r2SCAN run on S substituting for Cu at the metastable form of the coincidence interface of Al-terminated θ-CuAl2(001) with N-terminated WC-type TaN(0001), one solute atom per 1.08 nm², matched at 3:15 surface cells, rotated by 15°, TaN strained by 0.1% and -3.7% (remark: not checked against measurements; an idealized interface, with no sites tried inside the TaN; the clean interface may be only metastable; a lower structure may exist; the fracture surfaces are metastable; a lower, rearranged form isn't counted; the conductor would break within itself first) finished: E_FS^seg, bulk CuAl2 substitutional site to CuAl2 fracture surface (negative if bound) = -2.68 eV